Formula & System & Functional & Remark & E$_{seg}$ at the most stable segregation site, relative to a substitutional site in bulk TiSi$_2$ (negative if bound) [eV] \\
\hline
Sb substituting for Si at the coincidence interface of C54 TiSi2(001) with Ru(0001) & solute coverage of one atom per 0.79 nm², 1 surface cells matched to 3, twisted by 29.9°, Ru under 2% and 1.4% strain, shortest axis taken as a and longest as c & RPBE & not checked against measurements; an idealized interface, with no sites tried inside the Ru & -0.07 \\
P on the Si site at the (011) twin boundary in C54 TiSi$_2$ & one solute per 1.13 nm² of boundary, lattice parameters ordered a < b < c & RPBE & not checked against measurements & 0.03 \\